First-principles data

1L MoS2, adsorbed chlorine at an areal density of 11.5 atoms/nm², reaction HCl(g) → Cl(surface) + 1/2 H2(g), 1.40 nm² cell | rev-vdW-DF2//r2SCAN+rVV10 (remark: not checked against measurements; a rebuilt layer, which a real surface needn't reach) | average reaction energy from zero to this coverage 0.87 eV
rearranged, initially bare monoclinic HfO2(001) surface at an adsorbed HF coverage of 5.7 nm⁻², reaction HF(g) → HF(surface, split or whole), 1.05 nm² cell | (RPA+rSE)@PBEsol//r2SCAN+rVV10 (remark: not checked against measurements; a rebuilt layer, which a real surface needn't reach; rSE may overbind here) | average reaction energy from zero to this coverage -2.27 eV
initially bare Ru(0001), after adsorbing 15.9 S per nm², reaction H2S(g) → S(surface) + H2(g), 0.76 nm² cell | rev-vdW-DF2//r2SCAN+rVV10 (remark: r2SCAN+rVV10 missed its lab check; a rebuilt layer, which a real surface needn't reach) | average reaction energy from zero to this coverage -1.19 eV
β-Si3N4(0001) terminated by 6.0 NH2 and 6.0 NH per nm², after substitution of 4.0 NH2 per nm² by F, reaction NH2(surface) + 1/2 F2(g) → F(surface) + 1/2 N2(g) + H2(g), 1.50 nm² cell | HSE06//r2SCAN+rVV10 (remark: not checked against measurements) | average reaction energy from zero to this coverage -2.86 eV
hydroxylated bixbyite In2O3(111), with 3.4 bridging OH per nm², after replacing 1.1 OH per nm² by Br, reaction OH(surface) + HBr(g) → Br(surface) + H2O(g), 1.78 nm² cell | r2SCAN+rVV10 (remark: not checked against measurements) | average reaction energy from zero to this coverage -1.27 eV | average reaction energy from 0.6 per nm² to this coverage -1.25 eV
Si(100)-(2×1) passivated with one H per dimer atom (two per dimer) at an adsorbed HCl coverage of 5.1 per nm², reaction HCl(g) → HCl(surface, split or whole), 1.18 nm² cell | r2SCAN+rVV10 (remark: this method missed its lab check on metals; a rebuilt layer, which a real surface needn't reach) | average reaction energy from zero to this coverage -0.96 eV | average reaction energy from 3.4 per nm² to this coverage -0.95 eV
initially bare Al(111), after adsorbing 1.2 Cl per nm², reaction 1/2 Cl2(g) → Cl(surface), 0.83 nm² cell | RPBE//r2SCAN+rVV10 (remark: r2SCAN+rVV10 missed its lab check) | average reaction energy from zero to this coverage -1.87 eV
AlN(10-10), with one NH2 on each top Al and one H on each top N, after replacing 4.3 NH2 per nm² by Cl, reaction NH2(surface) + HCl(g) → Cl(surface) + NH3(g), 0.93 nm² cell | (RPA+rSE)@PBEsol//r2SCAN+rVV10 (remark: not checked against measurements) | average reaction energy from zero to this coverage -0.98 eV
wurtzite-type ZnO(0001) after fluorination to 5.6 bridge-bonded F nm⁻² and subsequent adsorption of 1.8 HF nm⁻², reaction HF(g) → HF(surface, split or whole), 1.08 nm² cell | HSE06//r2SCAN+rVV10 (remark: not checked against measurements; a rebuilt layer, which a real surface needn't reach; the polar slab has an unscreened field) | average reaction energy from zero to this coverage -1.41 eV | average reaction energy from 0.9 per nm² to this coverage -1.29 eV
rearranged form of bare β-Ga2O3(010), after adsorbing 7.3 HF per nm², reaction HF(g) → HF(surface, split or whole), 1.37 nm² cell | rev-vdW-DF2//r2SCAN+rVV10 (remark: not checked against measurements; a rebuilt layer, which a real surface needn't reach) | average reaction energy from zero to this coverage -1.60 eV | average reaction energy from 5.1 per nm² to this coverage -1.18 eV
clean Cu(100) surface after uptake of 23.7 O atoms/nm², reaction 1/2 O2(g) → O(surface), 1.01 nm² cell | rev-vdW-DF2//r2SCAN+rVV10 (remark: r2SCAN+rVV10 missed its lab check; a rebuilt layer, which a real surface needn't reach; its electronic state is in doubt; r2SCAN+rVV10's magnetism here may be an artefact) | average reaction energy from zero to this coverage -1.39 eV | average reaction energy from 15.8 per nm² to this coverage -1.31 eV
rearranged fluorinated m-ZrO2(-111) with surface F, after HF adsorption to a coverage of 0.8 nm⁻², reaction HF(g) → HF(surface, split or whole), 1.33 nm² cell | RPBE//r2SCAN+rVV10 (remark: not checked against measurements; a rebuilt layer, which a real surface needn't reach) | average reaction energy from zero to this coverage -0.17 eV
hydroxylated anatase TiO2 (001) surface, terminal OH density 4.7 nm⁻², following replacement of 3.1 OH nm⁻² by Br, reaction OH(surface) + 1/2 Br2(g) → Br(surface) + 1/2 O2(g) + 1/2 H2(g), 1.28 nm² cell | rev-vdW-DF2//r2SCAN+rVV10 (remark: not checked against measurements) | average reaction energy from zero to this coverage 1.92 eV
initially bare Pt(110), after adsorbing 6.9 Cl per nm², reaction Cl(g) → Cl(surface), 0.87 nm² cell | r2SCAN+rVV10 (remark: this method missed its lab check; its electronic state is in doubt; r2SCAN+rVV10's magnetism here may be an artefact) | average reaction energy from zero to this coverage -3.24 eV
(101) surface of α-cristobalite SiO2 with 4.9 single silanols per nm², after replacing 1.2 OH per nm² with Cl, reaction OH(surface) + 1/2 Cl2(g) → Cl(surface) + 1/2 O2(g) + 1/2 H2(g), 1.63 nm² cell | HSE06//r2SCAN+rVV10 (remark: not checked against measurements) | average reaction energy from zero to this coverage 1.81 eV
initially bare Si0.5Ge0.5(100), with buckled dimers (p(2×2)), after adsorbing 13.1 Br per nm², reaction 1/2 Br2(g) → Br(surface), 1.23 nm² cell | RPA@PBEsol//r2SCAN+rVV10 (remark: r2SCAN+rVV10 missed its lab check on metals; a rebuilt layer, which a real surface needn't reach; one random arrangement of the alloy) | average reaction energy from zero to this coverage -1.50 eV
clean Mo(110) surface after uptake of 7.2 Br atoms/nm², reaction HBr(g) → Br(surface) + 1/2 H2(g), 0.84 nm² cell | RPBE//r2SCAN+rVV10 (remark: r2SCAN+rVV10 missed its lab check) | average reaction energy from zero to this coverage -1.60 eV
clean TiN(100) surface after uptake of 8.4 O atoms/nm², reaction O(g) → O(surface), 0.71 nm² cell | rev-vdW-DF2//r2SCAN+rVV10 (remark: not checked against measurements; a rebuilt layer, which a real surface needn't reach; the slab may be too thin) | average reaction energy from zero to this coverage -6.22 eV
clean Ir(111) surface after uptake of 5.2 I atoms/nm², reaction HI(g) → I(surface) + 1/2 H2(g), 0.76 nm² cell | RPBE//r2SCAN+rVV10 (remark: r2SCAN+rVV10 missed its lab check) | average reaction energy from zero to this coverage -1.11 eV
restructured a-InGaZnO4 with OH groups after adsorption of 1.7 HCl molecules per nm², reaction HCl(g) → HCl(surface, split or whole), 1.16 nm² cell | HSE06//r2SCAN+rVV10 (remark: not checked against measurements; a rebuilt layer, which a real surface needn't reach; one patch of a glass that a learned potential made) | average reaction energy from zero to this coverage -1.62 eV | average reaction energy from 0.9 per nm² to this coverage -1.49 eV
hydroxylated (111) surface of MgO bearing 13.1 bridging OH groups per nm², following uptake of 6.6 HF molecules per nm², reaction HF(g) → HF(surface, split or whole), 0.92 nm² cell | rev-vdW-DF2//r2SCAN+rVV10 (remark: not checked against measurements; a rebuilt layer, which a real surface needn't reach) | average reaction energy from zero to this coverage -1.43 eV | average reaction energy from 4.4 per nm² to this coverage -1.33 eV